Calculations on the strontium palladium scandium oxide Sr2PdScO6 (space group P2_1/c, no. 14) with DFT (r2SCAN) yield a ⟨V_Bader⟩(Sr) of 15.9 Å³, a ⟨V_Bader⟩(Pd) of 10.0 Å³, a ⟨V_Bader⟩(Sc) of 8.0 Å³ and a ⟨V_Bader⟩(O) of 12.8 Å³.
Calculations on the rubidium lithium tantalum selenide Rb2LiTaSe4 (space group Fddd, no. 70) with r2SCAN+rVV10 yield a ⟨V_Bader⟩(Rb) of 30.6 Å³, a ⟨V_Bader⟩(Li) of 3.5 Å³, a ⟨V_Bader⟩(Ta) of 16.2 Å³ and a ⟨V_Bader⟩(Se) of 42.9 Å³.
With r2SCAN+rVV10, we obtain for Ag2SbSeS2 (space group Cmc2_1, no. 36) a ⟨V_Bader⟩(Ag) of 22.4 Å³, a ⟨V_Bader⟩(Sb) of 24.2 Å³, a ⟨V_Bader⟩(Se) of 30.4 Å³ and a ⟨V_Bader⟩(S) of 26.2 Å³.
With DFT (r2SCAN), we obtain for Cs3PO3S (space group P21/m) a ⟨V_Bader⟩(Cs) of 35.3 Å³, a ⟨V_Bader⟩(P) of 4.4 Å³, a ⟨V_Bader⟩(O) of 17.7 Å³ and a ⟨V_Bader⟩(S) of 35.4 Å³.
With DFT (r2SCAN), we obtain for ScCuZn (space group Amm2) a ⟨V_Bader⟩(Sc) of 12.0 Å³, a ⟨V_Bader⟩(Cu) of 17.3 Å³ and a ⟨V_Bader⟩(Zn) of 17.4 Å³.
With r2SCAN+rVV10, we obtain for C21H19P (space group P1, no. 1) a ⟨V_Bader⟩(C) of 11.4 Å³, a ⟨V_Bader⟩(H) of 6.5 Å³ and a ⟨V_Bader⟩(P) of 16.8 Å³.
With DFT (r2SCAN), we obtain for RbK3(O2)3 (space group R-3c, no. 167) a ⟨V_Bader⟩(Rb) of 26.7 Å³, a ⟨V_Bader⟩(K) of 21.2 Å³ and a ⟨V_Bader⟩(O) of 17.8 Å³.
With DFT (r2SCAN), we obtain for MgCdO2 (space group Cm) a ⟨V_Bader⟩(Mg) of 5.1 Å³, a ⟨V_Bader⟩(Cd) of 17.2 Å³ and a ⟨V_Bader⟩(O) of 16.5 Å³.
Calculations on the La-In-Ga compound La3InGa3 (space group C2/m, no. 12) with DFT (r2SCAN) yield a ⟨V_Bader⟩(La) of 26.6 Å³, a ⟨V_Bader⟩(In) of 27.1 Å³ and a ⟨V_Bader⟩(Ga) of 27.4 Å³.
With DFT (r2SCAN), we obtain for zirconium molybdate (space group Pmn2_1, no. 31) a ⟨V_Bader⟩(Zr) of 10.2 Å³, a ⟨V_Bader⟩(Mo) of 11.0 Å³ and a ⟨V_Bader⟩(O) of 18.0 Å³.
Calculations on FeGa(BO3)2 (space group R-3, no. 148) with r2SCAN+U yield a ⟨V_Bader⟩(Fe) of 7.6 Å³, a ⟨V_Bader⟩(Ga) of 6.9 Å³, a ⟨V_Bader⟩(B) of 1.4 Å³ and a ⟨V_Bader⟩(O) of 11.8 Å³.
With DFT (r2SCAN), we obtain for Hf5Ru4Zn (space group P4/mmm) a ⟨V_Bader⟩(Hf) of 13.4 Å³, a ⟨V_Bader⟩(Ru) of 21.2 Å³ and a ⟨V_Bader⟩(Zn) of 18.4 Å³.
With DFT (r2SCAN), we obtain for the sodium praseodymium osmium oxide NaPr2OsO6 (space group P2_1/c, no. 14) a ⟨V_Bader⟩(Na) of 7.1 Å³, a ⟨V_Bader⟩(Pr) of 17.1 Å³, a ⟨V_Bader⟩(Os) of 10.6 Å³ and a ⟨V_Bader⟩(O) of 13.4 Å³.
Calculations on the Co-Au-Ga compound Co3Au2Ga8 (space group Cmmm, no. 65) with DFT (r2SCAN) yield a ⟨V_Bader⟩(Co) of 12.8 Å³, a ⟨V_Bader⟩(Au) of 24.2 Å³ and a ⟨V_Bader⟩(Ga) of 14.3 Å³.
Calculations on the lanthanum yttrium aluminum oxide La2YAlO (space group P4/mmm, no. 123) with DFT (r2SCAN) yield a ⟨V_Bader⟩(La) of 25.4 Å³, a ⟨V_Bader⟩(Y) of 19.7 Å³, a ⟨V_Bader⟩(Al) of 38.0 Å³ and a ⟨V_Bader⟩(O) of 12.3 Å³.
With r2SCAN+U, we obtain for the yttrium nickel palladium oxide Y2NiPdO6 (space group C2/m, no. 12) a ⟨V_Bader⟩(Y) of 12.7 Å³, a ⟨V_Bader⟩(Ni) of 8.2 Å³, a ⟨V_Bader⟩(Pd) of 10.7 Å³ and a ⟨V_Bader⟩(O) of 11.7 Å³.
Calculations on Cs2LiScAt6 (space group Fm-3m, no. 225) with r2SCAN+rVV10 yield a ⟨V_Bader⟩(Cs) of 42.0 Å³, a ⟨V_Bader⟩(Li) of 4.3 Å³, a ⟨V_Bader⟩(Sc) of 12.0 Å³ and a ⟨V_Bader⟩(At) of 54.9 Å³.
Calculations on Cs5HAt4 (space group I4) with r2SCAN+rVV10 yield a ⟨V_Bader⟩(Cs) of 43.4 Å³, a ⟨V_Bader⟩(H) of 27.0 Å³ and a ⟨V_Bader⟩(At) of 69.2 Å³.
Calculations on the Ca-Mg-Ni compound Ca3Mg2Ni13 (space group R-3m, no. 166) with DFT (r2SCAN) yield a ⟨V_Bader⟩(Ca) of 12.0 Å³, a ⟨V_Bader⟩(Mg) of 6.2 Å³ and a ⟨V_Bader⟩(Ni) of 15.3 Å³.
With DFT (r2SCAN), we obtain for potassium nitrite (space group Cm, no. 8) a ⟨V_Bader⟩(K) of 20.7 Å³, a ⟨V_Bader⟩(N) of 13.6 Å³ and a ⟨V_Bader⟩(O) of 18.0 Å³.
Calculations on the sodium samarium telluride NaSmTe2 (space group R-3m, no. 166) with r2SCAN+rVV10 yield a ⟨V_Bader⟩(Na) of 10.1 Å³, a ⟨V_Bader⟩(Sm) of 19.9 Å³ and a ⟨V_Bader⟩(Te) of 49.2 Å³.
Calculations on the Sr-In compound Sr2In3 (space group Cmce, no. 64) with DFT (r2SCAN) yield a ⟨V_Bader⟩(Sr) of 23.1 Å³ and a ⟨V_Bader⟩(In) of 38.9 Å³.
With DFT (r2SCAN), we obtain for the Ir-Pt-Zn-Al compound IrPtZnAl (space group P4mm, no. 99) a ⟨V_Bader⟩(Ir) of 20.6 Å³, a ⟨V_Bader⟩(Pt) of 20.4 Å³, a ⟨V_Bader⟩(Zn) of 9.8 Å³ and a ⟨V_Bader⟩(Al) of 4.3 Å³.
Calculations on the Sc-Pd-Ga compound Sc2PdGa8 (space group P4/mmm, no. 123) with DFT (r2SCAN) yield a ⟨V_Bader⟩(Sc) of 11.3 Å³, a ⟨V_Bader⟩(Pd) of 19.1 Å³ and a ⟨V_Bader⟩(Ga) of 18.2 Å³.